Computed values

- hexagonal NaTaO₂ in P6₃/mmc: GGA-PBEsol formation enthalpy -2.3 eV/atom
- tetragonal K₂TeBr₄I₂ in I4/m, -1.5% equibiaxial strain in (001): GGA-PBEsol (remark: without LO-TO splitting) highest-frequency Γ mode without LO–TO splitting 183 cm-1
- Rb3AsO4 in P63: r²SCAN m_e* 0.61 m₀
- Al2PSb in P-4m2, +1% biaxial strain in the (110) plane: GLLB-SC calculated minimum direct band gap 1.315 eV
- rhombohedral MgHfN₂ in R3̄m: r²SCAN volume 11 Å³/atom
- Pd6Ge2Si in P-6: SOGGA formation enthalpy -0.7 eV/atom
- orthorhombic Fr₂NaGaCl₃F₃ in Fmm2: GGA-PBEsol calculated VBM–CBM gap 3.5 eV
- trigonal SnIn₄Se₇ in P3̄m1: TASK (remark: doubtful: so small a gap may close between the k-points) calculated VBM–CBM gap 0.0 eV